DFT results

formula & space group & case & theory & theoretical minimum direct G0W0 band gap without excitonic effects [eV] \\
\hline
monoclinic Nb$_{2}$Br$_{7}$F$_{3}$ & C2, no. 5 & gap: G0W0 & G0W0 from r2SCAN & 3.68 \\